Computed values

| formula | space group | case | theory | remark | result |
|---|---|---|---|---|---|
| monoclinic zirconium dioxide | - | Ga–Ta defect pair (Ga_{Zr}–Ta_{Zr}), charge 0, atom: O with 1 Ga at 2.02 Å, 1 Ta at 2.05 Å and 1 Zr at 2.13 Å, 2.0 Å from the defect | r2SCAN | - | Bader charge of O (ground state) -1.27 e; change in the Bader charge of O (from the perfect crystal) 0.03 e |
| bare amorphous Al2O3 | - | surface O atom (bonded to 3 Al, and to Ti of the adsorbate; 0.5 Å below the adsorbate-free surface's top heavy atom) beside intact adsorbed TiCl4, coverage 0.90 per nm² | r²SCAN on r²SCAN+rVV10 geometries | one small patch, and a learned potential made the glass; at best metastable, as a reacted form is lower | Bader charge of O (ground state) -1.54 e; Bader charge of O (with the core hole, counting its charge) -0.93 e |
| B1 magnesia | - | Sc–vacancy defect pair (Sc_{Mg}–V_{O}), charge +1, atom: O with 1 Sc at 2.10 Å and 5 Mg at 2.13 to 2.14 Å, 2.1 Å from the defect | r2SCAN | - | Bader charge of O (ground state) -1.61 e; change in the Bader charge of O (from the perfect crystal) 0.06 e |
| hydroxylated (-111) surface of monoclinic HfO2 with 2.3 terminal and 2.3 bridging OH groups per nm² | - | O atom (in C2CoNO3; bonded to C; one of 2 alike) of the adsorbed product of the step Co(CO)3(NO) → Co(CO)2(NO)* + CO, 0.76 nm⁻² coverage | r²SCAN on r²SCAN+rVV10 geometries | the product may have lower forms; less sure, as electrons probably drifted into a level that the hole pulls down | Bader charge of O (with the core hole, counting its charge) -0.68 e; adsorbate's gain of Bader electrons with the core hole (which overstates the charge transfer) 0.20 |
| HfSiO4 | I41/amd | Y on Hf's site next to a vacancy of O, charge +1 | r2SCAN | - | Bader charge of O (one atom 2.1 Å from the defect's centre) -1.51 e; Bader charge of O (mean over 3 atoms 2.4 Å from the defect's centre) -1.51 e; Bader charge of O (one atom 2.5 Å from the defect's centre) -1.51 e; Bader charge of Si (one atom 3.0 Å from the defect's centre) 3.19 e; Bader charge of Hf (one atom 3.0 Å from the defect's centre) 2.72 e; Bader charge of O (mean over 3 atoms 3.2 Å from the defect's centre) -1.49 e |
| hydroxylated wurtzite ZnO(0001), with 5.6 bridging OH per nm² | - | surface O atom (bonded to Zn, and to Si of the adsorbate; accepting an H bond from O; 0.6 Å above the adsorbate-free surface's top heavy atom) beside reacted SiH2I2 (split into SiH2 (on O) and 2 × I (on Zn)), coverage 0.92 per nm² | r²SCAN on r²SCAN+rVV10 geometries | the slab has an unscreened polarization field; other products may be lower | Bader charge of O (ground state) -1.51 e; Bader charge of O (with the core hole, counting its charge) -0.87 e |
| α-cristobalite SiO2(101) slab with single (Q3) silanols at a coverage of 4.9 nm⁻² | - | O atom (in C4H10InO3; bonded to O and C) of the adsorbed product of the step O-InEt2* + O3 → O-InEt(OOOEt)* (earlier: InEt3 binds at O-H and loses Et as C2H6), 0.61 nm⁻² coverage | r²SCAN on r²SCAN+rVV10 geometries | the product may have lower forms | Bader charge of O (ground state) -0.61 e; Bader charge of O (with the core hole, counting its charge) -0.36 e; adsorbate's gain of Bader electrons with the core hole (which overstates the charge transfer) 0.12 |
| hydroxylated anatase TiO2(001) surface (4.7 terminal OH/nm²) | - | O atom (in C6H15O3Ti; bonded to C and Ti, and to Ti of the surface) of the adsorbed product of the step O-H* + Ti(OEt)4 → O-Ti(OEt)3* + EtOH, 0.78 nm⁻² coverage | r²SCAN on r²SCAN+rVV10 geometries | the real surface's full reconstruction is left out; the product may have lower forms | Bader charge of O (ground state) -1.17 e; Bader charge of O (with the core hole, counting its charge) -0.73 e; adsorbate's gain of Bader electrons with the core hole (which overstates the charge transfer) 0.28 |
| ordered Hf0.5Zr0.5O2 | Pc, no. 7 | La–W defect pair (La_{Zr}–W_{Hf}), polar orthorhombic phase, Hf and Zr in alternate (001) planes, charge +1, atom: O with 1 W at 1.84 Å, 1 Hf at 2.36 Å and 1 Zr at 2.39 Å, 1.8 Å from the defect | r2SCAN | - | Bader charge of O (ground state) -1.14 e; change in the Bader charge of O (from the perfect crystal) 0.18 e |